Computed values

Task: estimate the transition-state theory on PBEsol with r2SCAN+rVV10's prefactor result for a single Mo adatom on Cu(100) with Al in a quarter of its top layer (remark: not checked against measurements; the added element's arrangement is assumed).
Answer: adatom hop rate per path along the easy diffusion direction at 25 °C 17 s⁻¹, adatom hop rate per path along the easy diffusion direction at 100 °C 3000 s⁻¹, adatom hop rate per path along the easy diffusion direction at 250 °C 1.1e+06 s⁻¹ and adatom hop rate per path along the easy diffusion direction at 400 °C 3e+07 s⁻¹

Task: estimate the transition-state theory on RPBE result for a lone Au adatom on a coherently strained 2 ML Au overlayer on Ru(0001) (remark: not checked against measurements; the adatom is metastable, as it's lower once it enters or rearranges the surface; the added element's arrangement is assumed; the prefactor is assumed, and may be tenfold off).
Answer: adatom hop rate per path along the easy diffusion direction at 25 °C 2.3e+10 s⁻¹, adatom hop rate per path along the easy diffusion direction at 100 °C 8.8e+10 s⁻¹ and adatom hop rate per path along the easy diffusion direction at 250 °C 4.5e+11 s⁻¹

Task: estimate the transition-state theory on r2SCAN+rVV10 result for an isolated Cu adatom on W(110) with 0.25 ML of Cu substituted into the surface layer (remark: not checked against measurements; the added element's arrangement is assumed).
Answer: adatom hop rate per path along the easy diffusion direction at 25 °C 27000 s⁻¹, adatom hop rate per path along the easy diffusion direction at 100 °C 1.1e+06 s⁻¹, adatom hop rate per path along the easy diffusion direction at 250 °C 7.3e+07 s⁻¹ and adatom hop rate per path along the easy diffusion direction at 400 °C 7.5e+08 s⁻¹

Task: estimate the transition-state theory on RPBE with r2SCAN+rVV10's prefactor result for a single Co adatom on Mo(110) with Al in a quarter of its top layer (remark: not checked against measurements; functionals disagree on its spin; the added element's arrangement is assumed).
Answer: adatom hop rate per path along the easy diffusion direction at 25 °C 13 s⁻¹, adatom hop rate per path along the easy diffusion direction at 100 °C 2300 s⁻¹, adatom hop rate per path along the easy diffusion direction at 250 °C 820000 s⁻¹ and adatom hop rate per path along the easy diffusion direction at 400 °C 2.1e+07 s⁻¹